First-principles data

We ran r2SCAN meta-GGA on AuHfN [Pmmn] and found that its Drude plasma energy ħΩ_p is 4.12 eV, its RMS Fermi velocity is 8.46 ×10⁵ m/s, its resistivity–mean free path product (ρλ) is 27.2 ×10⁻¹⁶ Ω m², its plasma frequency along the direction where it is lowest is 2.14 eV, its maximum plasma energy ħω_p is 4.91 eV and its resistivity × MFP along the best axis is 19.1 ×10⁻¹⁶ Ω m².
We ran r2SCAN meta-GGA on Mg<sub>14</sub>ZnGa intermetallic [P-6m2] and found that its Drude plasma energy ħΩ_p is 5.62 eV, its RMS Fermi velocity is 8.60 ×10⁵ m/s, its resistivity–mean free path product (ρλ) is 14.1 ×10⁻¹⁶ Ω m², its plasma frequency along the direction where it is lowest is 5.49 eV, its maximum plasma energy ħω_p is 5.88 eV and its resistivity × MFP along the best axis is 13.1 ×10⁻¹⁶ Ω m².
When Ca<sub>3</sub>CuGa<sub>3</sub>Sn<sub>2</sub> intermetallic [P-62m] is calculated with r2SCAN meta-GGA, the Drude plasma energy ħΩ_p is 3.39 eV, the RMS Fermi velocity is 6.55 ×10⁵ m/s, the resistivity–mean free path product (ρλ) is 29.9 ×10⁻¹⁶ Ω m², the plasma frequency along the direction where it is lowest is 3.22 eV, the maximum plasma energy ħω_p is 3.70 eV and the resistivity × MFP along the best axis is 22.9 ×10⁻¹⁶ Ω m².
We ran r2SCAN meta-GGA on Y<sub>4</sub>CuGa intermetallic [C2/c] and found that its Drude plasma energy ħΩ_p is 2.00 eV, its RMS Fermi velocity is 2.36 ×10⁵ m/s, its resistivity–mean free path product (ρλ) is 31.6 ×10⁻¹⁶ Ω m², its plasma frequency along the direction where it is lowest is 1.40 eV, its maximum plasma energy ħω_p is 2.84 eV and its resistivity × MFP along the best axis is 16.8 ×10⁻¹⁶ Ω m².
When YBe<sub>13</sub> intermetallic [Fm-3c] is calculated with r2SCAN meta-GGA, the Drude plasma energy ħΩ_p is 4.18 eV, the RMS Fermi velocity is 5.94 ×10⁵ m/s and the resistivity–mean free path product (ρλ) is 17.7 ×10⁻¹⁶ Ω m².
When Ba<sub>2</sub>CaAu<sub>4</sub>Ga<sub>3</sub> intermetallic [P-4m2] is calculated with r2SCAN meta-GGA, the Drude plasma energy ħΩ_p is 3.60 eV, the RMS Fermi velocity is 4.70 ×10⁵ m/s, the resistivity–mean free path product (ρλ) is 19.8 ×10⁻¹⁶ Ω m², the plasma frequency along the direction where it is lowest is 2.72 eV, the maximum plasma energy ħω_p is 3.96 eV and the resistivity × MFP along the best axis is 15.9 ×10⁻¹⁶ Ω m².
We ran r2SCAN meta-GGA on BaPdGa<sub>4</sub> intermetallic [Pmma] and found that its Drude plasma energy ħΩ_p is 4.35 eV, its RMS Fermi velocity is 7.37 ×10⁵ m/s, its resistivity–mean free path product (ρλ) is 20.0 ×10⁻¹⁶ Ω m², its plasma frequency along the direction where it is lowest is 3.89 eV, its maximum plasma energy ħω_p is 4.81 eV and its resistivity × MFP along the best axis is 17.2 ×10⁻¹⁶ Ω m².
We ran r2SCAN meta-GGA on Sr<sub>3</sub>Ga<sub>2</sub>Sn<sub>4</sub> intermetallic [C2/m] and found that its Drude plasma energy ħΩ_p is 1.60 eV, its RMS Fermi velocity is 5.21 ×10⁵ m/s, its resistivity–mean free path product (ρλ) is 107 ×10⁻¹⁶ Ω m², its plasma frequency along the direction where it is lowest is 0.90 eV, its maximum plasma energy ħω_p is 2.14 eV and its resistivity × MFP along the best axis is 66.4 ×10⁻¹⁶ Ω m².
When Hf<sub>2</sub>TiFe intermetallic [Imm2] is calculated with r2SCAN meta-GGA, the Drude plasma energy ħΩ_p is 2.75 eV, the RMS Fermi velocity is 2.67 ×10⁵ m/s, the resistivity–mean free path product (ρλ) is 19.4 ×10⁻¹⁶ Ω m², the plasma frequency along the direction where it is lowest is 2.08 eV, the maximum plasma energy ħω_p is 3.70 eV and the resistivity × MFP along the best axis is 11.3 ×10⁻¹⁶ Ω m².
When ScMgSn<sub>4</sub> intermetallic [I4/mcm] is calculated with r2SCAN meta-GGA, the Drude plasma energy ħΩ_p is 4.56 eV, the RMS Fermi velocity is 5.93 ×10⁵ m/s, the resistivity–mean free path product (ρλ) is 15.7 ×10⁻¹⁶ Ω m², the plasma frequency along the direction where it is lowest is 3.51 eV, the maximum plasma energy ħω_p is 5.00 eV and the resistivity × MFP along the best axis is 12.9 ×10⁻¹⁶ Ω m².
We ran r2SCAN meta-GGA on CuBe2 [Fd-3m] and found that its Drude plasma energy ħΩ_p is 5.96 eV, its RMS Fermi velocity is 9.26 ×10⁵ m/s and its resistivity–mean free path product (ρλ) is 13.1 ×10⁻¹⁶ Ω m².
When CaCu3Zn2 [Cmcm] is calculated with r2SCAN meta-GGA, the Drude plasma energy ħΩ_p is 4.99 eV, the RMS Fermi velocity is 6.25 ×10⁵ m/s, the resistivity–mean free path product (ρλ) is 13.4 ×10⁻¹⁶ Ω m², the plasma frequency along the direction where it is lowest is 3.73 eV, the maximum plasma energy ħω_p is 5.55 eV and the resistivity × MFP along the best axis is 11.0 ×10⁻¹⁶ Ω m².
When Ag2Au6Si [P-62m] is calculated with r2SCAN meta-GGA, the Drude plasma energy ħΩ_p is 5.22 eV, the RMS Fermi velocity is 8.77 ×10⁵ m/s, the resistivity–mean free path product (ρλ) is 16.6 ×10⁻¹⁶ Ω m², the plasma frequency along the direction where it is lowest is 4.79 eV, the maximum plasma energy ħω_p is 5.99 eV and the resistivity × MFP along the best axis is 11.8 ×10⁻¹⁶ Ω m².
We ran r2SCAN meta-GGA on Ti<sub>3</sub>Ru<sub>4</sub>Ga intermetallic [Pmmm] and found that its Drude plasma energy ħΩ_p is 4.00 eV, its RMS Fermi velocity is 5.26 ×10⁵ m/s, its resistivity–mean free path product (ρλ) is 17.3 ×10⁻¹⁶ Ω m², its plasma frequency along the direction where it is lowest is 3.24 eV, its maximum plasma energy ħω_p is 4.89 eV and its resistivity × MFP along the best axis is 12.5 ×10⁻¹⁶ Ω m².
We ran r2SCAN meta-GGA on TbAuSn intermetallic [P6<sub>3</sub>mc] and found that its Drude plasma energy ħΩ_p is 1.61 eV, its RMS Fermi velocity is 4.28 ×10⁵ m/s, its resistivity–mean free path product (ρλ) is 111 ×10⁻¹⁶ Ω m², its plasma frequency along the direction where it is lowest is 1.05 eV, its maximum plasma energy ħω_p is 1.82 eV and its resistivity × MFP along the best axis is 93.8 ×10⁻¹⁶ Ω m².
When FeCoP [P-62m] is calculated with r2SCAN meta-GGA, the Drude plasma energy ħΩ_p is 1.78 eV, the RMS Fermi velocity is 2.96 ×10⁵ m/s, the resistivity–mean free path product (ρλ) is 57.9 ×10⁻¹⁶ Ω m², the plasma frequency along the direction where it is lowest is 1.39 eV, the maximum plasma energy ħω_p is 1.94 eV and the resistivity × MFP along the best axis is 51.2 ×10⁻¹⁶ Ω m².
When Y<sub>2</sub>Ni<sub>3</sub>RhAs<sub>4</sub> (yttrium nickel rhodium arsenide) [P-4m2] is calculated with r2SCAN meta-GGA, the Drude plasma energy ħΩ_p is 3.48 eV, the RMS Fermi velocity is 4.18 ×10⁵ m/s, the resistivity–mean free path product (ρλ) is 19.1 ×10⁻¹⁶ Ω m², the plasma frequency along the direction where it is lowest is 2.79 eV, the maximum plasma energy ħω_p is 3.78 eV and the resistivity × MFP along the best axis is 15.2 ×10⁻¹⁶ Ω m².
We ran r2SCAN meta-GGA on Nb<sub>4</sub>AlC<sub>2</sub>S [P-6m2] and found that its Drude plasma energy ħΩ_p is 4.50 eV, its RMS Fermi velocity is 6.27 ×10⁵ m/s, its resistivity–mean free path product (ρλ) is 15.8 ×10⁻¹⁶ Ω m², its plasma frequency along the direction where it is lowest is 1.76 eV, its maximum plasma energy ħω_p is 5.37 eV and its resistivity × MFP along the best axis is 11.2 ×10⁻¹⁶ Ω m².
When TaV<sub>4</sub>Mn<sub>5</sub> intermetallic [P4/mmm] is calculated with r2SCAN meta-GGA, the Drude plasma energy ħΩ_p is 2.44 eV, the RMS Fermi velocity is 2.39 ×10⁵ m/s, the resistivity–mean free path product (ρλ) is 23.7 ×10⁻¹⁶ Ω m², the plasma frequency along the direction where it is lowest is 1.12 eV, the maximum plasma energy ħω_p is 2.89 eV and the resistivity × MFP along the best axis is 17.5 ×10⁻¹⁶ Ω m².
We ran r2SCAN meta-GGA on Au3ZnSb2 [I4/mmm] and found that its Drude plasma energy ħΩ_p is 7.97 eV, its RMS Fermi velocity is 11.4 ×10⁵ m/s, its resistivity–mean free path product (ρλ) is 9.28 ×10⁻¹⁶ Ω m², its plasma frequency along the direction where it is lowest is 7.89 eV, its maximum plasma energy ħω_p is 8.01 eV and its resistivity × MFP along the best axis is 8.90 ×10⁻¹⁶ Ω m².
When YPd<sub>8</sub>Zn<sub>2</sub> intermetallic [C2/m] is calculated with r2SCAN meta-GGA, the Drude plasma energy ħΩ_p is 3.50 eV, the RMS Fermi velocity is 5.01 ×10⁵ m/s, the resistivity–mean free path product (ρλ) is 22.6 ×10⁻¹⁶ Ω m², the plasma frequency along the direction where it is lowest is 3.09 eV, the maximum plasma energy ħω_p is 4.07 eV and the resistivity × MFP along the best axis is 18.0 ×10⁻¹⁶ Ω m².
We ran r2SCAN meta-GGA on Ca<sub>2</sub>MgPt<sub>4</sub>Si<sub>3</sub> (calcium magnesium platinum silicide) [P-4m2] and found that its Drude plasma energy ħΩ_p is 4.41 eV, its RMS Fermi velocity is 5.22 ×10⁵ m/s, its resistivity–mean free path product (ρλ) is 13.9 ×10⁻¹⁶ Ω m², its plasma frequency along the direction where it is lowest is 3.22 eV, its maximum plasma energy ħω_p is 4.90 eV and its resistivity × MFP along the best axis is 11.0 ×10⁻¹⁶ Ω m².
When YIrPdSi2 [I-4m2] is calculated with r2SCAN meta-GGA, the Drude plasma energy ħΩ_p is 3.82 eV, the RMS Fermi velocity is 4.57 ×10⁵ m/s, the resistivity–mean free path product (ρλ) is 17.1 ×10⁻¹⁶ Ω m², the plasma frequency along the direction where it is lowest is 3.51 eV, the maximum plasma energy ħω_p is 4.39 eV and the resistivity × MFP along the best axis is 15.1 ×10⁻¹⁶ Ω m².
When Ta5CrFe4 [P4/mmm] is calculated with r2SCAN meta-GGA, the Drude plasma energy ħΩ_p is 3.97 eV, the RMS Fermi velocity is 3.88 ×10⁵ m/s, the resistivity–mean free path product (ρλ) is 13.2 ×10⁻¹⁶ Ω m², the plasma frequency along the direction where it is lowest is 3.18 eV, the maximum plasma energy ħω_p is 4.31 eV and the resistivity × MFP along the best axis is 11.0 ×10⁻¹⁶ Ω m².